{"formula": "gaseous CrCp2", "xc": "PBE0-D3(BJ)", "remark": "a ground state's spin is unsure", "energy of the quintet relative to the triplet [kJ/mol]": 21.1, "relative energy of the broken-symmetry singlet (triplet = 0) [kJ/mol]": 43.0}
{"formula": "gaseous IrF5", "xc": "r²SCAN-D4//PBE0-D3(BJ)", "energy of the quintet relative to the triplet [kJ/mol]": 2.6, "relative energy of the broken-symmetry singlet (triplet = 0) [kJ/mol]": 23.0}
{"formula": "gaseous TaH", "xc": "ωB97M-V//PBE0-D3(BJ)", "remark": "spin-orbit coupling is treated only roughly; a ground state's spin is unsure", "energy of the quintet relative to the triplet [kJ/mol]": 14.5, "relative energy of the broken-symmetry singlet (triplet = 0) [kJ/mol]": 32.5}
{"formula": "gaseous WF2", "xc": "ωB97M-V//PBE0-D3(BJ)", "remark": "spin-orbit coupling is treated only roughly; a ground state's spin is unsure", "energy of the quintet relative to the triplet [kJ/mol]": 43.4, "relative energy of the broken-symmetry singlet (triplet = 0) [kJ/mol]": 34.8}